Calculated properties

r2SCAN, harmonic gives rutile titanium dioxide a lowest Γ-point optical phonon frequency (r2SCAN, negative if imaginary) of 75 1/cm, a largest vibrational wavenumber at the Brillouin-zone centre (r2SCAN, LO shift omitted) of 811 1/cm, a lowest phonon frequency at cell-doubling wave vectors from r2SCAN (negative values denote imaginary modes) of 48 1/cm, a most negative vibrational frequency with the r2SCAN meta-GGA (0 if all frequencies are real) of -22 1/cm and a highest lattice vibrational frequency from the r2SCAN meta-GGA of 812 1/cm. Experiment gives it a highest zone-centre phonon of 826 cm⁻¹ (rutile, single crystal, B2g mode).